At the r2SCAN+rVV10 level, copper (110) surface, bare before adsorption, with 16.7 × 10¹⁴ Br atoms/cm² adsorbed (0.72 nm² cell) (remark: a rebuilt layer, which a real surface needn't reach; this method missed its lab check on level shifts) shows a Φ of 5.89 eV and a work-function difference, modified minus unmodified surface of 1.35 eV.